DFT results

| Crystal | Symmetry | Theory | Result |
|---|---|---|---|
| Sc2ZrInB | P4/mmm | DFT (r2SCAN) | formation energy from the elements -0.53 eV per atom |
| Al$_{2}$SSe$_{2}$ | C2/m | hybrid DFT (HSE06) | computed direct gap E$_{g}$^dir 2.93 eV; bandgap calculated with spin–orbit coupling (SOC) 2.82 eV |
| FeNb$_{2}$PdSn$_{2}$ | I-42d | DFT (r2SCAN) | energy above the ground-state hull 48 meV atom⁻¹; crystal binding energy relative to isolated atoms 4.92 eV per atom; mass density 8.64 g/cm³; formation enthalpy with spin-orbit coupling -0.224 eV per atom |
| CuGa$_{5}$Rh$_{4}$ | P4/mmm | DFT (r2SCAN) | formation energy from the elements -0.58 eV per atom |